According to DFT-PBE, SnMoSe4 [P2/m] has a density of states within about 0.2 eV of the Fermi energy of 0.556 states/eV per atom.

At the DFT-PBE level, hexagonal barium vanadium sulfide [P6₃/mmc, No. 194] shows a total magnetic moment per atom of 0.15 μB/atom.

At the PET-OMat-S+D3(BJ) (machine-learned potential) level, RbNa5S6 [Amm2] (+1.5% biaxial strain in the (010) plane) shows an elastic strain energy of 1.520 meV per atom and an avg. in-plane stress (+ = tension) of 0.648 GPa.

At the HSE06@PBE level, defect chalcopyrite cadmium gallium telluride [I4̄, No. 82] (under uniaxial strain of -1.5% in the [001] direction) shows a calculated lowest direct bandgap of 1.692 eV.

At the PET-OMAD-S (machine-learned potential) level, orthorhombic ZnSiN2 [Pna21] (-1.5% uniaxial strain along [010]) shows an elastic strain energy of 2.117 meV per atom and a longitudinal stress in uniaxial tension (+) or compression (−) of -4.373 GPa.

According to DFT-PBE, Lu1 O3 Y1 [P3m1, No. 156] ((0001)-plane biaxial strain: -3%) has a static dielectric constant ε0 of 19.9.

According to HSE06@PBE, MoSeTe [Pm] has a calculated lowest direct bandgap of 1.227 eV.

According to DFT (LDA), Al1 Ga1 N1 P1 [Pmm2, No. 25] ((001)-plane biaxial strain: +1%) (remark: doubtful) has a density of states within about 0.2 eV of the Fermi energy of 0.032 states/eV per atom.

According to PET-MAD-S 1.6 (machine-learned potential), Ta1 Ti1 W6 [Pmmm, No. 47] ((001)-plane biaxial strain: -0.8%) has an elastic strain energy of 2.155 meV per atom and an avg. in-plane stress (+ = tension) of -2.736 GPa.

According to DFT-PBEsol, tetragonal PbVO₃ (ε_biax = +1.6% in the (110) plane, all other strains zero) has a calculated band gap of 0.00 eV.

At the DFT-HSE06 level, In4Al2P5As [Pmm2] shows a calculated band gap of 1.96 eV.

At the DFT-r2SCAN level, a sheet of SnSSe (remark: doubtful) shows an IP of 6.30 eV.